According to GGA-PBE, A15 trichromium silicide has an a of 4.511 Å. As measured, it has a = 4.555 Å (A15).

At the LDA+SOC level, a nanosheet of trigonal HfSeTe (space group No. 156) (N = 3 layers) (remark: doubtful) shows a vacuum work function of 4.98 eV.

According to GGA-PBE, a neutral Hf vacancy (site 1 of 2) in trigonal hafnium titanium nitride (Hf2TiN3) (space group No. 164) (supercell of 48 atoms) has a mean radial displacement of the defect's first coordination shell (positive outward) of 0.080 Å and a largest displacement magnitude among host-lattice atoms of 0.111 Å.

At the GGA-PBEsol level, a substitutional Sb impurity at the Te site in a sheet of molybdenum ditelluride (1 out of 24) shows an a of 3.480 Å, a distance between the outermost atomic planes of 3.785 Å, an average of the 3 shortest interatomic distances from the doping site of 2.766 Å and a change in the in-plane area per atom of -0.693 %.

At the PBE+D3 level, the (110) surface plane of orthorhombic GeSiO4 (space group No. 20) (14.9 Å thick layer) (remark: doubtful: it includes the strain energy of another functional's geometry) shows a surface energy σ of 1.13 J/m2.

At the GGA-PBEsol level, the (110) surface plane of chalcopyrite BeSiAs2 (7.5 Å thick layer) shows an ionization potential (IP) of 5.20 eV.

According to GGA-PBE, Pb on a lattice site in bcc molybdenum (x_Pb = 1.85%) has an a of 3.170 Å, an average of the 8 shortest interatomic distances from the doping site of 2.836 Å and a relative change in mean atomic volume of 0.786 %.

At the HSE06@PBE level, a nanosheet of trigonal ZrSSe (space group No. 156) (N = 3 layers) shows a theoretical Eg (direct) of 2.292 eV.

According to PBE0@PBE, the (010) surface of InGa4AlN6 (space group Cm) (14.7 Å film) has a theoretical Eg (direct) of 3.579 eV.

According to GGA-PBEsol, RuIr6 (space group C2/m) has an a of 8.547 Å, a cell length b of 3.823 Å and a c-axis lattice parameter of 6.045 Å.

At the MACE-MPA-0+D3(BJ) (machine-learned potential) level, trigonal hafnium zirconium sulfide (HfZrS4) (space group No. 164) shows a V/N of 21.8 A^3/atom.

According to r²SCAN, the (010) surface of TiPdSi2 (space group Pmn21) (17.2 Å film) (remark: doubtful: it includes the strain energy of another functional's geometry) has a surface energy σ of 0.80 J/m2.

At the GGA-PBEsol level, the (110) surface of HfSiO4 (space group I41/amd) (9.3 Å film) shows an ionization potential (IP) of 7.91 eV.

According to vdW-DF2, trigonal Ti2HfCN2 (space group No. 156) has a DOS near EF (about ±0.4 eV) of 0.375 states/eV per atom.

According to HSE, the (110) surface plane of orthorhombic Ge2N2O (space group No. 44) (11.8 Å thick layer) has an ionization potential (IP) of 7.70 eV.

At the HSEsol level, monoclinic GeSiN2O (space group No. 9) shows a theoretical Eg of 5.21 eV.